Computed values

r²SCAN gives Mg₆PdBi₂ [No. 189] a real part of the dielectric function at 633 nm of 4.1 and an imaginary part of the relative permittivity at 633 nm of 24.
r2SCAN+U+rVV10 predicts that MnSbF2 [R-3m] has a real part of the dielectric function at 633 nm of -0.57 and an imaginary part of the relative permittivity at 633 nm of 2.3.
r²SCAN gives YSc₃S₄ [No. 65] a real part of the dielectric function at 633 nm of -6.1 and an imaginary part of the relative permittivity at 633 nm of 1.9.
r²SCAN predicts that Ca₃YZr₂As₆ [No. 12] has a real part of the dielectric function at 633 nm of 4.0 and an imaginary part of the relative permittivity at 633 nm of 13.
r²SCAN gives Sr3MgIn2 [Cmmm] a real part of the dielectric function at 633 nm of -6.8 and an imaginary part of the relative permittivity at 633 nm of 15.
r²SCAN gives PdGeSe [No. 29] a real part of the dielectric function at 633 nm of 18 and an imaginary part of the relative permittivity at 633 nm of 31.
r²SCAN gives Hf4GaP [P4/mcc] a real part of the dielectric function at 633 nm of 3.1 and an imaginary part of the relative permittivity at 633 nm of 19.
r²SCAN gives Ca₂AgGe₃ [No. 69] a real part of the dielectric function at 633 nm of 16 and an imaginary part of the relative permittivity at 633 nm of 15.
r²SCAN predicts that Li₂Au [No. 62] has a real part of the dielectric function at 633 nm of -12 and an imaginary part of the relative permittivity at 633 nm of 8.6.
r²SCAN gives CaY₂Pd [No. 123] a real part of the dielectric function at 633 nm of -7.6 and an imaginary part of the relative permittivity at 633 nm of 13.
r2SCAN+rVV10 gives Y8SiAs3Te4 [R-3m] a real part of the dielectric function at 633 nm of 6.6 and an imaginary part of the relative permittivity at 633 nm of 6.8.
r²SCAN predicts that LaCuAgZn3 [P-6m2] has a real part of the dielectric function at 633 nm of -5.6 and an imaginary part of the relative permittivity at 633 nm of 15.